## tetragonal HfPd9Zn2 (P4/mmm), Fe(Pd) center (site 3 of 4), 1 in 18
DFT-r2SCAN results
substitution energy E_sub: -0.11 eV

## orthorhombic Co5NiCu2 (Pmm2), neutral Vac(Co) center (next to 8 Co and 4 Cu), 32-atom cell
DFT-PBEsol results
mean density of states in a window of roughly ±0.4 eV centred on E_F: 1.099 states/eV per atom
spin polarization near the Fermi level: -65.87 %
total magnetic moment per cell: 32.92 Bohr magnetons
maximum site-projected spin moment: 1.677 Bohr magnetons

## monoclinic Tl5F3Br2 (C2/m)
DFT-PBEsol results
shortest interatomic distance: 2.485 Å

## monoclinic RbK3Cu2As2 (Pm), neutral Vac(As) center (8-fold site), 32-atom cell, from the pure elements
DFT-HSE06 results
remark: doubtful: a label or description may not fit the structure that was computed
defect formation enthalpy ΔH_f: 3.78 eV